alpha-quartz SiO2 in P3221, F on O's site next to a vacancy of O, net spin 1 μB at charge 0 and 0 μB at charge -1, in a metastable form at charge -1; HSE06 + one-dimensional multiphonon theory (remark: such values missed their lab check badly, and real capture can be far faster); electron capture cross-section σ_n at room temperature via direct multiphonon emission, defect charge q = 0 before capture: 3e-16 cm²; electron capture cross-section σ_n at 150 K via direct multiphonon emission, defect charge q = 0 before capture: 4.1e-16 cm²; electron capture cross-section σ_n at 450 K via direct multiphonon emission, defect charge q = 0 before capture: 2.4e-16 cm²; electron trapping coefficient at room temperature via direct multiphonon emission, trap charge state 0 prior to capture: 5e-09 cm³/s; thermal activation energy of σ_n near 300 K, electron capture at q = 0: -0.01 eV
fluorinated m-HfO2(001) with 7.6 bridging F/nm², surface Hf atom (bonded to 4 O and 2 F, and to C of the adsorbate; 1.0 Å below the adsorbate-free surface's top heavy atom) beside intact adsorbed C2H4, surface concentration Γ = 0.95 nm⁻²; PBEsol ΔSCF on r2SCAN+rVV10 geometries (remark: its lab check passed, but had no case like this; one of several forms of this termination; the surface is metastable, as it has a lower form; less sure for a transition metal in a compound); XPS chemical shift of Hf 4f7/2 from the substrate component: 0.19 eV
cubic rhodium (Rh) in Fm-3m, brittle cleavage along a (111) sheet of Os solutes occupying Rh lattice sites, 1 Os per 4 primitive in-plane unit cells (planar density 4.0 × 10¹⁴ cm⁻²), electrically neutral cell, fracture plane between layers initially 2.19 Å apart; r2SCAN+rVV10 on r2SCAN geometries (remark: the same calculation in r2SCAN missed its lab check; r2SCAN probably overstates the clean faces' magnetism); change in relaxed cleavage energy per osmium atom (energy of segregation from the crystal to the cleaved surface, negative means embrittlement): 0.39 eV; change in relaxed work of separation ΔW_sep/W_sep,0 relative to the pure crystal: 4.7 %
Ru(10-10) with H at the transition state for inward diffusion, θ_H = 10.1 nm⁻² (7 atoms/cell), least-bound adatom between its lowest on-surface minimum and its lowest subsurface minimum at depth ≤ 2.15 Å, rest of the adlayer still adsorbed; rev-vdW-DF2; lower frequency of the two H modes orthogonal to the reaction coordinate in a rigid host: 1564 cm-1; higher frequency of the two H modes orthogonal to the reaction coordinate in a rigid host: 1677 cm-1